Simulation summary

compound  symmetry  theory  average volume per atom [A^3/atom]
SnPbGe2Si20  No. 1  DFT-PBEsol  21.4